DFT results

formula; space group; method; volume per atom [A^3/atom]
potassium silver cobalt fluoride K2AgCoF6; Fm-3m; r²SCAN; 14.5
thallium mercury bromide Tl2HgBr4; Pbam; r²SCAN+rVV10; 32.9